Calculated properties

1. Sn3SiO8 (P3): DFT (PBEsol) E_f -1.67 eV/atom
2. Hg2Se2TeZn (I-4m2): DFT-LDA E_f -0.31 eV/atom
3. CaZn2PBr3 (Pm): optPBE-vdW (remark: doubtful: it relaxed to a cell whose proportions differ from the given one's by over 8%) E_f -1.18 eV/atom
4. GeSi2Sn (Cm): DFT (PBEsol) E_f 0.22 eV/atom
5. FH2K2Rb (I4/mmm): DFT-LDA E_f -1.09 eV/atom
6. AlAsNP (P2221): DFT (PBEsol) E_f -0.09 eV/atom
7. CdGeSe4Zn (I-4): DFT-LDA E_f -0.44 eV/atom
8. AgAsCa2 (Fm-3m): HSE06 hybrid DFT (remark: doubtful: it includes the strain energy of another functional's geometry) E_f -0.76 eV/atom